Formula; Space group; System; lab value; Method; Remark; Mean electron effective mass [m_e]
rhombohedral Pb1 Se1 Te1 Zn1; R3m; -; -; GLLB-SC; -; 0.46
monoclinic Al3 B4 N7; Cm; at 2 GPa; -; rVV10; doubtful; 0.47
tetragonal O8 Sc1 Si2 Ta1; I4̄m2; +2% uniaxial strain along [001]; -; optB86b-vdW; -; 1.68
orthorhombic Al3 As1 Ga3 P5; Pmm2; -; -; PBE+D3(BJ); doubtful; 0.40
monoclinic Ba1 Hf2 O6 Pb1; Cm; -; -; r2SCAN; -; 0.91
rock-salt BaS; Fm3̄m; -; -; r2SCAN; -; 0.43
tetragonal Ba1 Te2; I4/mcm; +1% biaxial strain in the (001) plane; -; PBE; -; 0.34
rhombohedral ordered LiTa₀.₅Nb₀.₅O₃; R3; +1.6% biaxial strain in the (0001) plane, other dimensions held; -; LDA; -; 1.11
monoclinic Nb1 O4 Y1; P2₁; -; -; optB86b-vdW; -; 1.53
monoclinic As2 Ga3 P1; Cm; -; -; rev-vdW-DF2; -; 0.03
CdZn3O4; Pm; -; -; LDA; doubtful: the gap is so narrow that the bands may be inverted; 0.06
rhombohedral In2 N7 Sc5; R3̄m; +0.75% biaxial strain in the (0001) plane; -; PBE; -; 0.51
orthorhombic Ce1 O6 Th2; Immm; +0.8% uniaxial strain along [001]; -; r2SCAN+D4; doubtful; 6.72
In2Al2P3As; R3m; -1.2% biaxial strain in the (0001) plane; -; PBE; doubtful; 0.11
orthorhombic ordered Sr₀.₅Ca₀.₅O; Pnma; -; -; PBE; -; 0.43
tetragonal Ba4 O15 Pb1 Sn5; P4/mmm; +6.75% shear strain between [100] and [001]; -; LDA; -; 0.21
monoclinic ordered Mg₀.₅Cd₀.₅ZnSiO₄; C2; -1.5% biaxial strain in the (010) plane; -; r2SCAN; -; 0.37
tetragonal In1 P1 S4; I4̄; +3% uniaxial strain along [100]; -; GLLB-SC; -; 0.50
β-Si3N4; P63/m; -; Si3N4 (amorphous): electron mass 0.5 m_e (film, approximate value); LAK; -; 0.51
tetragonal Mg2 S1 Se2 Zn1; I4̄m2; -; -; PBE; -; 0.18
rhombohedral ordered CsCl₀.₅Br₀.₅; R3̄m; -; -; PBEsol; -; 0.38
trigonal ordered Sn₀.₅Ge₀.₂₅Si₀.₂₅O₂; P3; -; -; LDA; -; 0.64
orthorhombic ordered Ta₀.₅Nb₀.₅N; Imm2; -; -; PBE; -; 0.46
InAl2GaO6; R3; +2% biaxial strain in the (0001) plane; -; BLYP+D3(BJ); -; 0.29